When a single Cl-for-O substitution in amorphous-phase Ga2O3 (charge -1, as a chloride ion, with two electrons trapped near it, with Cl bonded to Ga at 2.22 Å) is calculated with DFT-r2SCAN (remark: a learned potential made the glass; the ion has left its site, so it's more like an interstitial near a neutral vacancy), the ω_max of the defect (harmonic, host fixed) is 312 cm^-1 and the Bader charge of that Cl is -0.66 e.
When F on O's site in amorphous In-Ga-Zn oxide (In:Ga:Zn = 3:2:1) (charge -1, as a fluoride ion, with two electrons trapped near it, with F bonded to Ga at 1.90 Å, In at 2.28 Å, In at 2.30 Å) is calculated with DFT-r2SCAN (remark: a learned potential made the glass; in a larger cell the conduction band may take its electrons), the ω_max of the defect (harmonic, host fixed) is 440 cm^-1 and the Bader charge of that F is -0.81 e.
We ran DFT-r2SCAN on interstitial F in amorphous In2O3 (charge -1, as a fluoride ion, with F bonded to In at 2.20 Å, In at 2.31 Å) (remark: a learned potential made the glass) and found that its ω_max of the defect (harmonic, host fixed) is 351 cm^-1 and its Bader charge of that F is -0.81 e.
We ran DFT-r2SCAN on amorphous InGaZnO4 containing an O_i defect (charge -2, as an oxide ion, with O bonded to Ga at 1.84 Å, Zn at 1.90 Å, In at 2.10 Å) (remark: a learned potential made the glass) and found that its ω_max of the defect (harmonic, host fixed) is 651 cm^-1 and its Bader charge of that O is -1.29 e.
We ran DFT-r2SCAN on the Cl_O defect in a-In-Ga-O (In/Ga = 1/2) (charge -1, as a chloride ion, with two electrons trapped near it, with Cl bonded to Ga at 2.19 Å, In at 2.55 Å, In at 2.96 Å) (remark: a learned potential made the glass; in a larger cell the conduction band may take its electrons) and found that its ω_max of the defect (harmonic, host fixed) is 322 cm^-1 and its Bader charge of that Cl is -0.64 e.
When Cl interstitial in 4:2:3 (In:Ga:Zn) amorphous In-Ga-Zn oxide (charge -1, as a chloride ion, with Cl bonded to Zn at 2.39 Å, Zn at 2.44 Å, Zn at 2.54 Å) is calculated with DFT-r2SCAN (remark: a learned potential made the glass), the ω_max of the defect (harmonic, host fixed) is 266 cm^-1 and the Bader charge of that Cl is -0.68 e.
We ran DFT-r2SCAN on a-InGaZnO (In:Ga:Zn = 2:1:3) with one O atom replaced by F (charge -1, as a fluoride ion, with two electrons trapped near it, with F bonded to In at 2.20 Å, In at 2.21 Å, Zn at 2.24 Å) (remark: a learned potential made the glass; in a larger cell the conduction band may take its electrons) and found that its ω_max of the defect (harmonic, host fixed) is 319 cm^-1 and its Bader charge of that F is -0.80 e.
We ran DFT-r2SCAN on a-InGaZnO (In:Ga:Zn = 4:1:1) with one O atom replaced by F (charge -1, as a fluoride ion, with two electrons trapped near it, with F bonded to Ga at 2.04 Å, In at 2.26 Å, In at 2.38 Å) (remark: a learned potential made the glass; in a larger cell the conduction band may take its electrons) and found that its ω_max of the defect (harmonic, host fixed) is 352 cm^-1 and its Bader charge of that F is -0.81 e.
When a-InGaZnO (In:Ga:Zn = 2:2:1) with one O atom replaced by F (charge +1, as a fluoride ion, with F bonded to In at 2.19 Å, In at 2.30 Å, In at 2.32 Å) is calculated with DFT-r2SCAN (remark: a learned potential made the glass), the ω_max of the defect (harmonic, host fixed) is 366 cm^-1 and the Bader charge of that F is -0.81 e.
When a-InGaZnO (In:Ga:Zn = 1:4:1) with one O atom replaced by N (charge -1, as a nitride ion, with N bonded to Ga at 1.93 Å, Ga at 1.96 Å, Ga at 2.08 Å, Ga at 2.13 Å) is calculated with DFT-r2SCAN (remark: a learned potential made the glass), the ω_max of the defect (harmonic, host fixed) is 689 cm^-1 and the Bader charge of that N is -1.63 e.
We ran DFT-r2SCAN on a-InGaZnO (In:Ga:Zn = 2:3:1) with one O atom replaced by Cl (charge +1, as a chloride ion, with Cl bonded to Ga at 2.31 Å, Ga at 2.46 Å, In at 2.53 Å) (remark: a learned potential made the glass) and found that its ω_max of the defect (harmonic, host fixed) is 320 cm^-1 and its Bader charge of that Cl is -0.63 e.
When a-In-Zn-O (In:Zn = 2:1) containing an O_i defect (charge -2, as an oxide ion, with O bonded to In at 2.06 Å, In at 2.14 Å, In at 2.20 Å) is calculated with DFT-r2SCAN (remark: a learned potential made the glass), the ω_max of the defect (harmonic, host fixed) is 572 cm^-1 and the Bader charge of that O is -1.26 e.
When interstitial F in amorphous In-Ga-Zn oxide (In:Ga:Zn = 1:2:1) (charge -1, as a fluoride ion, with F bonded to Ga at 1.97 Å, Zn at 2.11 Å, In at 2.45 Å) is calculated with DFT-r2SCAN (remark: a learned potential made the glass), the ω_max of the defect (harmonic, host fixed) is 386 cm^-1 and the Bader charge of that F is -0.79 e.
When a-InGaZnO (In:Ga:Zn = 3:1:1) with one O atom replaced by F (charge +1, as a fluoride ion, with F bonded to Zn at 2.07 Å, In at 2.11 Å, In at 2.12 Å) is calculated with DFT-r2SCAN (remark: a learned potential made the glass), the ω_max of the defect (harmonic, host fixed) is 448 cm^-1 and the Bader charge of that F is -0.78 e.
We ran DFT-r2SCAN on a-InGaZnO (In:Ga:Zn = 2:1:2) with one O atom replaced by Cl (charge +1, as a chloride ion, with Cl bonded to Zn at 2.27 Å, In at 2.52 Å, In at 2.72 Å) (remark: a learned potential made the glass) and found that its ω_max of the defect (harmonic, host fixed) is 315 cm^-1 and its Bader charge of that Cl is -0.65 e.
When a-InGaZnO (In:Ga:Zn = 10:1:1) with one O atom replaced by F (charge -1, as a fluoride ion, with two electrons trapped near it, with F bonded to In at 2.19 Å, In at 2.23 Å, In at 2.37 Å) is calculated with DFT-r2SCAN (remark: a learned potential made the glass; in a larger cell the conduction band may take its electrons), the ω_max of the defect (harmonic, host fixed) is 351 cm^-1 and the Bader charge of that F is -0.80 e.